Calculated properties

decomposition of adsorbed RuCl2(CO)2 to adsorbed RuCl2(CO) and adsorbed CO on Ru(0001) with 4.9 preadsorbed I atoms per nm² (cell cross-section 1.02 nm^2) was studied in RPBE//rev-vdW-DF2 (remark: this method puts whole depositions too far uphill), where its reaction energy E_rxn, non-interacting separate adsorbates equals -1.09 eV.